{"compound": "added boron atom in amorphous Ta36Si14N50", "system": "averaged over supercells, most stable site in each", "method": "DFT (r2SCAN)", "remark": "a most stable site has a host atom moved to another place, and a lower one may have been missed; a learned potential made the glass", "r_min from B to the host [Å]": 1.88, "Nc of B": 7}